1. La2FeAlO6 [R-3, No. 148], substitutional Mg on the Fe site, 1 out of 4: PW91 (remark: doubtful: it includes the strain energy of another functional's geometry) ΔE_sub -3.27 eV
2. sulvanite Cu3NbS4 [P-43m], Ta substituting for Nb, 1 in 4: MACE-MPA-0 (machine-learned potential) ΔE_sub -0.15 eV